DFT results

## ordered Ge0.125Si0.875 [P-43m], neutral antisite silicon on the germanium sublattice (Si_Ge), supercell of 32 atoms, under germanium-rich conditions
MS2 results
remark: doubtful: it includes the strain energy of another functional's geometry
E_f: -0.07 eV